r2SCAN+rVV10//rev-vdW-DF2 predicts that the reaction RhF6* → RhF5* + F* on Al/Rh-terminated RhAl(110) precovered with 11.9 H per nm² (1.01 nm² cell) (remark: the same calculation in rev-vdW-DF2 missed its lab check on clean surfaces' barriers; only an estimate, as no saddle converged; a reactant or product has no intact minimum) has a transition-state energy referenced to the vapor-phase reactant of -7.46 eV. HSE06 on r2SCAN geometries gives a Zn atom (bonded to 4 O; 3.62 Å from the defect) at an O vacancy (charge 0; the missing O was bonded to 2 Ga and 2 Zn; nearest metals Ga at 1.4 Å, Zn at 1.6 Å, Zn at 2.3 Å, Ga at 2.4 Å and Zn at 3.5 Å) in InGaZnO4 in the amorphous state (remark: such values missed their lab check; a learned potential made the glass) a ⁶⁷Zn NMR quadrupolar coupling parameter C_Q of 17.1 MHz.